{"compound": "gaseous InH2(OH)⁻", "system": "doublet, anion of: dihydrido(hydroxo)indium", "method": "ωB97X-D3(BJ)", "Hirshfeld charge on In [e]": -0.09, "lowest Hirshfeld charge on a terminal H atom bonded to the central In [e]": -0.24, "highest Hirshfeld (stockholder) charge on a single-atom hydrogen ligand of the indium center [e]": -0.22, "Hirshfeld charge of the hydroxo ligand [e]": -0.45, "Hirshfeld spin on In": 0.78, "lowest spin population from Hirshfeld analysis for a terminal hydrogen attached to the indium centre": 0.07}
{"compound": "gaseous InH2(NH3)⁻", "system": "singlet, in loosely held pieces, anion of: amminedihydridoindium", "method": "ωB97X-D3(BJ)", "Hirshfeld charge on In [e]": -0.38}
{"compound": "gaseous InClI⁺", "system": "singlet, cation of: chloroiodoindium", "method": "ωB97X-D3(BJ)", "Hirshfeld charge on In [e]": 0.87, "Hirshfeld charge on Cl [e]": -0.05, "Hirshfeld charge on I [e]": 0.18}
{"compound": "gaseous InMe2(hfac)⁻", "system": "doublet, anion of: (hexafluoroacetylacetonato)dimethylindium", "method": "ωB97X-D3(BJ)", "Hirshfeld charge on In [e]": 0.63, "Hirshfeld charge q(CH3) of each methyl ligand [e]": -0.25, "Hirshfeld charge on the hexafluoroacetylacetonato ligand [e]": -1.13, "Hirshfeld spin on In": 0.01, "Hirshfeld spin population of each methyl group bound to the central atom": 0, "Hirshfeld spin population on the hexafluoroacetylacetonato ligand": 0.98}
{"compound": "gaseous InCl2I", "system": "name: dichloroiodoindium", "method": "ωB97X-D3(BJ)", "Hirshfeld charge on In [e]": 0.58, "per-atom Cl Hirshfeld charge [e]": -0.24, "Hirshfeld charge on I [e]": -0.11}
{"compound": "gaseous InMe(nBu)", "system": "name: butyl(methyl)indium", "method": "ωB97X-D3(BJ)", "Hirshfeld charge on In [e]": 0.32, "total Hirshfeld charge of the methyl group [e]": -0.20, "Hirshfeld charge on the butyl ligand [e]": -0.13, "Hirshfeld spin on In": 0.70, "sum of Hirshfeld atomic spin populations over the methyl ligand": 0.13, "Hirshfeld spin population on the butyl ligand": 0.17}
{"compound": "gaseous InMe3(SMe2)⁺", "system": "doublet, cation of: (dimethyl sulfide)trimethylindium", "method": "ωB97X-D3(BJ)", "Hirshfeld charge on In [e]": 0.58, "lowest sum of Hirshfeld atomic charges over one CH3 ligand [e]": -0.08, "q_max (Hirshfeld, single CH3 ligand) [e]": 0.19, "Hirshfeld charge on the dimethyl sulfide ligand [e]": 0.40, "Hirshfeld spin on In": 0.12, "lowest methyl ligand spin population (Hirshfeld)": 0.04}
{"compound": "gaseous InMe(OMe)2", "system": "name: dimethoxo(methyl)indium", "method": "ωB97X-D3(BJ)", "Hirshfeld charge on In [e]": 0.74, "total Hirshfeld charge of the methyl group [e]": -0.10, "net Hirshfeld charge per methoxo group [e]": -0.32}